formula, symmetry, case, theory, remark, result
antiperovskite Sr3SnO, Pm-3m, -, optPBE-vdW, -, cell volume per atom 27.7 Å3/atom
monoclinic ZnBeTeS, Pm, -, r2SCAN+SOC, -, ΔE_f -0.71 eV atom⁻¹
α-SrSiO3, C2/c, +0.8% biaxial strain in the (100) plane, PET-OMAD-S (machine-learned potential), without LO-TO splitting, highest-frequency Γ mode without LO–TO splitting 1103 cm⁻¹
trigonal Mo2ZrSiC4, P3m1, -0.5% biaxial strain in the (10-10) plane, PBEsol, -, wavenumber of the lowest-lying optical phonon at the Brillouin zone centre (negative if imaginary) 83.72 cm⁻¹
tetragonal Ga2ScLa, P4/mmm, +1% uniaxial strain along [001], HSE06, -, density of states within about 0.2 eV of the Fermi energy 0.443 states/eV per atom; avg. Fermi velocity v_F 5.060 10⁵ m/s
rhombohedral IrAgS2, R-3m, -, r²SCAN, -, effective mass of electrons 0.32 m0
Ti4ZrRh, P4/mmm, -, HSE06, -, wavenumber of the lowest-lying optical phonon at the Brillouin zone centre (negative if imaginary) 102.8 cm⁻¹
rhombohedral SnGe6Pb, R3m, -, LDA, -, calculated bandgap 0.00 eV
TaPd2Ni, P4/mmm, -1.2% biaxial strain in the (001) plane, r²SCAN, without LO-TO splitting, highest-frequency Γ mode without LO–TO splitting 234 cm⁻¹
rhombohedral Ga2In5P5As2, R3m, +1.5% biaxial strain in the (0001) plane, HSE06, -, lattice strain perpendicular to the (0001) planes -0.773 %
Ga2Al2PAs3, Fmm2, -0.75% biaxial strain in the (001) plane, r2SCAN+D4, without LO-TO splitting, highest-frequency Γ mode without LO–TO splitting 426 cm⁻¹
ZrTaW2Si2, Fmm2, -, MACE-MPA-0 (machine-learned potential), without LO-TO splitting, highest-frequency Γ mode without LO–TO splitting 288 cm⁻¹